Simulation summary

SiGe (space group Pnma), (001) surface, 3.4 Å film, hydrogen-capped; MACE-MPA-0 (machine-learned potential); surface energy referenced to the bulk and molecular H2 0.077 J m-2